Calculated properties

According to DFT-PBEsol, L10 PdPt has a Debye temperature derived from elastic moduli of 279.5 K. According to RPBE, NbTa (Cmmm) (on the lattice of NbW) has a density of states at the Fermi level of 1.309 states/eV per atom and a Fermi velocity averaged over the Fermi surface of 5.688 10⁵ m/s.